DFT results

| crystal | space group | system | functional | remark | result |
|---|---|---|---|---|---|
| ordered SrCuSi0.75Ge1.25 | Cm | - | HSE12s | doubtful: it includes the strain energy of another functional's geometry | SrCuSi2–SrCuGe2 mixing energy (Cmcm endmembers as reference) 0.961 meV atom⁻¹ |
| SnZrS2Te2 | P3m1 | Ga substituting for Sn (next to 6 S), 1 in 8 | PET-OMAD-S (machine-learned potential) | doubtful: it includes the strain energy of another functional's geometry | energy of substitution 0.1 eV |
| NiCoIr2 | I-4m2 | - | DFT-r2SCAN | - | minimum optical phonon frequency ω_min at the Γ point (imaginary modes negative) 152.6 cm-1 |
| PdRuAs | F-43m | Ge substituting for As, 1 in 16 | DFT-r2SCAN | - | electronic DOS in a window of about ±0.4 eV centered on the Fermi energy 0.508 states/eV per atom |
| Y3Sc2GaN6 | Cm | C substituting for N (next to 2 Ga, 3 Sc and 1 Y), 1 in 18 | MACE-MPA-0 (machine-learned potential) | - | energy of substitution 2.6 eV |
| KAcCl4 | P4/mmm | neutral K-on-Ac antisite, 24-atom cell, from the pure elements | r2SCAN+D3(BJ) | - | E_f 8.9 eV |
| VNa2KSe4 | I-42m | - | DFT-PBEsol | - | CBM effective mass 0.90 m_0 |
| Y4HfC4N | I4/m | - | DFT-r2SCAN | - | electronic DOS in a window of about ±0.4 eV centered on the Fermi energy 0.580 states/eV per atom; Y4HfN5–Y4HfC5 mixing energy (I4/m endmembers as reference) 7.808 meV atom⁻¹ |
| GaYN2 | P3121 | - | DFT-PBEsol | - | theoretical band-gap energy 2.8 eV |
| SrCaPt2SiGe5 | Amm2 | - | DFT-PBEsol | - | average volume per atom 20 Å³/atom |
| Rb3BAs2 | C2/c | (110) surface, 19.5 Å film | DFT-PBEsol | - | ionization potential (IP) 2.8 eV |
| Al2B2PAs3 | P1 | - | DFT-PBEsol | doubtful: it relaxed to a cell whose proportions differ from the given one's by over 8% | theoretical band-gap energy 0.4 eV |
| Sr2HfPbO6 | P21/c | (010) surface, 5.9 Å film | DFT-PBEsol | - | theoretical lowest direct band-gap energy E_dir 1.919 eV |
| Th2S2SeH2 | - | Bi substituting for Se in a sheet, 1 in 4 | DFT-HSE06 | - | ionization potential (IP) 6.9 eV |
| Nb2CoAl3 | - | (10-10) film, about 13 Å thick (on the ordered crystal's own axes) | DFT-PBEsol | - | electronic DOS in a window of about ±0.2 eV centered on the Fermi energy 0.638 states/eV per atom |
| AlAuS2 | P2/c | neutral Al-on-Au antisite, 32-atom cell, from the pure elements | DFT-HSE06 | doubtful: it includes the strain energy of another functional's geometry | E_f 0.7 eV |
| Pd12Ti3Y | P4/mmm | neutral Pd-on-Ti antisite (site 1 of 2), 32-atom cell, from the pure elements | DFT-PBEsol | - | E_f 2.8 eV |
| Cu2HgGeS2Se2 | Fmm2 | Zn substituting for Hg, 1 in 4 | DFT-r2SCAN | - | lattice parameter a 7.872 angstrom; b 7.932 angstrom; lattice constant c 10.84 angstrom; mean dopant-site bond length (CN = 4) 2.447 angstrom; atomic volume change ΔΩ/Ω_0 -1.670 % |
| TaAgRb2S4 | Fddd | - | r2SCAN+SOC | doubtful: it includes the strain energy of another functional's geometry | formation energy per atom -1.2 eV atom⁻¹ |
| β-As2Te3 | - | Lu substituting for Te (3-fold site), 1 in 21 | SevenNet-l3i5+D3(BJ) (machine-learned potential) | - | energy of substitution -1.6 eV |
| Ge5SSe3Te | R3m | (11-20) surface, 7.9 Å film | BLYP | - | electron affinity 3.6 eV |
| GaIrFeTi | F-43m | (110) surface, 4.2 Å film | vdW-DF2 | - | magnetic moment 0.3 μB per atom |
| Ga3Se4 | P-43m | neutral C in an interstitial position, 28-atom cell | DFT-r2SCAN | - | electronic DOS in a window of about ±0.4 eV centered on the Fermi energy 0.257 states/eV per atom |
| AuPdSb2 | - | slab cut parallel to the (10-10) plane, about 15 Å thick, with Bi for the outermost Sb | DFT-PBEsol | - | electron work function 4.1 eV |
| Ge7S2Se4Te | R3m | As substituting for Te, 1 in 4 | DFT-HSE06 | - | energy of substitution 0.3 eV |
| Ga2V5C3 | R-3m | - | DFT-r2SCAN | - | electronic DOS in a window of about ±0.4 eV centered on the Fermi energy 0.534 states/eV per atom |
| Y2HfZrZn12 | P-6m2 | - | PET-OMat-S (machine-learned potential) | - | formation energy per atom -0.3 eV atom⁻¹ |
| BiSb5Se9 | Cm | - | HSE06+D3 | - | average distance between Bi and its 6 nearest neighbours 2.938 angstrom; average distance between Sb and its 6 nearest neighbours 2.879 angstrom |
| Cr5Te6Se2 | C2/m | - | DFT-PBEsol | - | electronic DOS in a window of about ±0.4 eV centered on the Fermi energy 0.432 states/eV per atom; spin polarization near E_F 67.04 %; highest spin magnetic moment among all atomic sites 2.936 μB |
| TlHf2C MAX phase | - | In substituting for Tl, 1 in 8 | r2SCAN+SOC | - | electronic DOS in a window of about ±0.4 eV centered on the Fermi energy 0.253 states/eV per atom |
| InLa2Si2 | P4/mbm | Ga substituting for Si, 1 in 12 | PET-OMAD-S (machine-learned potential) | - | energy of substitution 0.1 eV |
| Sn2Ga3Au8 | C2/m | - | DFT-PBEsol | - | average volume per atom 20 Å³/atom |